With r2SCAN+rVV10, we obtain for the etch step (*Ge)2(*GeF)GeF + H2O(g) + H2O(g) → (*Ge)2(*GeF)Ge(OH) + HF(g) + H2O(g) (H2O replacing F, with a second H2O as the proton's relay) on F/Ge(100)-(2×1) with F-Ge-Ge-F dimers (1.28 nm² slab model) a bond length d_Ge–O in the product for the bond formed in the reaction of 1.77 Å.